At the r²SCAN+rVV10 level, the reaction Si-CH3 + CH3OH → Si-OCH3 + CH4 of one molecule with one Si-CH3 bond in porous organosilicate glass (SiCOH) with a CH3:Si ratio of 2:3 (Si27C18O45H54 model) (representative scissile bond of 1.84 Å, attacked Si center bearing 3 O and 1 C, departing C bearing 3 H and 1 Si, angled 111°, 111° and 111° from that bond) (remark: this method missed its lab check on reaction energies; the glass is a bond-switching model) shows a reaction energy (from the free gas and the empty glass, with the by-product removed to the gas, negative if favourable) of -1.22 eV.